Computed values

HSE06 + one-dimensional multiphonon theory gives V_{Si} in zircon-type HfSiO4 (N↑ − N↓ equivalent to 1 μB at q = -3 and 0 μB at q = -4, higher-lying local minimum at q = -4) (remark: one charge is never the lowest (negative U); the carrier changes its orbital on the way; from an extrapolated curve; other routes probably dominate; depends on where the coupling is taken; such values missed their lab check badly, and real capture can be far faster) a direct MPE hole capture cross section at 300 K (initial charge -4) of 5.4e-20 cm², a direct MPE hole capture cross section at 150 K (initial charge -4) of 9.6e-21 cm², a direct MPE hole capture cross section at 450 K (initial charge -4) of 2.7e-19 cm², a hole trapping coefficient at 300 K via direct multiphonon emission, trap charge state -4 prior to capture of 3.3e-13 cm³/s and an activation energy of the hole capture cross section near 300 K for charge state -4 of 0.09 eV. r²SCAN+rVV10 predicts that a free-standing (100) film of 5 cation layers cut from antipolar orthorhombic (Pbca) HfO2 (indexed on a 10.0 × 5.2 × 5.0 Å cell, bare) (remark: the same calculation in HSE06 missed its lab check; the k-mesh can miss a band edge) has an IE from the bulk valence band edge (higher-E_vac face) of 7.98 eV and a bulk-referenced ionization potential on the side with the lower vacuum level of 7.73 eV. r²SCAN+rVV10 gives Si:HfO2 in the antipolar Pbca phase, 6.25 cation% Si (unstressed, disorder represented by a single Hf30Si2O64 quasirandom cell) (remark: not checked against measurements) a shortest pseudocubic lattice parameter of 4.974 Å, an intermediate edge length of the pseudocubic cell of 5.043 Å and a largest pseudocubic lattice parameter of 5.180 Å. ωB97M-V/SMD//B3LYP-D4 predicts that HF2⁻ attack on a SiF3-OSi(OH)2F cluster representing SiO2 with Si–O bond rupture in aqueous medium (explicit solvation by 3 further H2O, 1 mol dm⁻³ etchant, by an associative mechanism) (remark: this method missed its lab check; the change with temperature is unreliable) has a free energy of activation ΔG_act (80 °C, max. rise from reactants or any prior minimum) of 21.2 kJ mol⁻¹ and a log10 k (Eyring, per bond, k in s⁻¹, 80 °C, 1 M etchant) of 9.7. r²SCAN predicts that a Ga atom (with a share of the trapped electrons; neighbours O at 1.84, 1.87 and 1.90 Å; nearest metal In at 2.61 Å; 1.88 Å from the defect) at an O vacancy (charge 0; the missing O was bonded to 2 In and 1 Ga; nearest metals In at 1.5 Å, Ga at 1.9 Å, Zn at 3.0 Å, In at 3.1 Å and Ga at 3.4 Å) in a-InGaZnO4 at a low density of 4.75 g/cm³ (remark: a learned potential made the glass; includes a lasting rearrangement of the glass) has a defect-induced increase in the s-electron population of the atom's sphere of 0.08. r²SCAN gives H at an interstitial site in amorphous In-Ga-Zn oxide (In:Ga:Zn = 1:2:1 at. ratio) (remark: a learned potential made the glass; not checked against measurements; the RPA puts such levels lower in energy; some of its traps are shallow in r2SCAN, and may ionise in a larger cell) a transition energy E(+1/-1), standard deviation over sites of 0.23 eV and a transition energy E(+1/-1), standard deviation over sites, after any downhill jump in each charge state of 0.23 eV. r²SCAN+rVV10 on r²SCAN geometries gives a single interstitial Ru atom in a-In2O3 (ensemble mean over amorphous models, lowest-energy site in each) (remark: not checked against measurements; a learned potential made the glass; charge or spin leaves the guest in some cells; an electronic state is unsure; a charge between them is left out, as it didn't stay on the guest; inside a band) a transition level ε(4+/0) measured from the VBM of 1.26 eV. a mean-field microkinetic model on RPBE//rev-vdW-DF2 (worse than guessing on published processes) predicts that RhAl film growth from [RhCl(PF3)2]2–AlI3–H2 thermal ALD cycles on RhAl(110) terminated by both aluminum and rhodium (doses: 10 Pa for 2 s then 100 Pa for 10 s then 100 Pa for 10 s, with 5 s purges) (remark: this model missed its lab check; growth from the precursor alone may be false) has a lower bound of the atomic layer deposition temperature window, scanned over 50–400 °C of 225 °C and a high-temperature end of the ALD window for a scan from 50 to 400 °C of 375 °C.